## wurtzite AlN (space group P63mc), Ca on Al's site next to a vacancy of N, charge -1, spin 1/2, about C1 symmetry, nucleus: Al with 3 N at 1.88 to 1.92 Å, with the most spin
HSE06 results
remark: the isotropic part lacks core polarization
aluminum-27 A-tensor principal value closest to zero: 351 MHz
principal ²⁷Al hyperfine coupling of second-largest magnitude: 352 MHz
²⁷Al principal hyperfine constant Aii (largest in magnitude): 431 MHz